DFT results

## BaLaNi2Bi2 (P-3m1)
GGA-PBEsol results
heat of formation: -0.55 eV/atom

## Ta3Zr2CN4 (P3m1, No. 156), fixed Ta3Nb2CN4 cell
r²SCAN results
average DOS within approximately ±0.2 eV of the Fermi level: 0.467 states/eV per atom